## one nitrogen atom introduced into the amorphous Ti35Al15N50 structure, in one cell, at the highest saddle of the easiest endless path, with nearby atoms Ti 1.81, Ti 1.98, Ti 2.23 Å away
DFT-r2SCAN results
remark: a learned potential made the glass
Bader charge on N: -1.35 e
est. partial vol. of N: 14.9 Å^3
maximum host-atom displacement d_max (found for nitrogen): 0.94 Å

## MoO2Cl2(ads) → MoO2Cl(ads) + Cl(ads) on Mo(321) at a CH3 precoverage of 7.2 nm⁻², 1.11 nm² cell
rev-vdW-DF2 results
remark: this method missed its lab check on clean surfaces' barriers; the barrier may be too high, as the path starts above the reactants' lowest state; the layer rearranges into a higher form than its reference, and a lower one may exist; the search may have missed a lower arrangement of the layer; no saddle was found on the path
E_max of the proposed path vs. gas-phase reactant: -3.27 eV